The band of the symmetric C-H stretch of CH3 bonded to C (one mode per cell) at the reacting site before the step O-Ru(EtCp)* + N2H4 → O-Ru(NHNH2)* + EtCpH (earlier: Ru(EtCp)(dmpd) binds at O-H and loses dmpd as Hdmpd; dmpd = 2,4-dimethylpentadienyl) on α-cristobalite SiO₂(101) surface with 4.9 single silanol groups per nm² (simulation cell of 1.6 nm²) was studied in PBEsol (remark: not checked against measurements; another conformer than in r2SCAN+rVV10; rough, from few k-points), where its IIR per cell (in-plane, x + y) equals 19 km/mol.

Within r²SCAN+rVV10, the band of the Ge-Si stretch of SiH2 bonded to C and Ge (one mode per cell) at the reacting site after the step SiH3CH3(g) → SiH2CH3* + H* (at neighbouring atoms of two dimers in one row (bare Si and bare Ge)) on clean Si(001)-(2×1) surface (simulation cell of 2.4 nm²) (remark: not checked against measurements; the product may have lower forms) is found to have an infrared intensity I⊥ (per cell, field perpendicular to the surface plane) of 0.3 km/mol.